According to PBEsol + Landauer transport, the S-doped Σ13 (431)[-111] symmetric tilt grain boundary of bcc Mo (interstitial, 3.95 solute atoms per nm²) (remark: the same calculation in r2SCAN missed its lab check on pure metals' clean boundaries; may not be converged) has a Δγ_GB (specific resistance change from the clean GB) of 0.155 fΩ m², an areal resistance of 0.926 fΩ m², a 1 − T̄ (T̄ = mean electron transmission probability) of 53.1 % and an area-normalized Landauer conductance of 0.5741 ×10¹⁵ S/m².